Computed values

ScRhZn3Cd (space group R3m) by RPA@r²SCAN (remark: doubtful: the cell and its end members may not have kept one structure) -> enthalpy of mixing ΔH_mix from the F-43m end members ScRhZn4 and ScRhCd4 34.07 meV/atom